First-principles data

## near-interface C_Si defect in SiO₂/4H-SiC(1-100), 4H-SiC side of interface 2, 1.3 Å deep, C_3O_1 site
r²SCAN results
remark: one site in one model; one charge is only metastable; includes a wider rearrangement of the stack; its rebonding leaves an atom further out short of a bond; the same calculation in HSE06 missed its lab check
transition level above valence band of 4H-SiC (+2/+1): -1.65 eV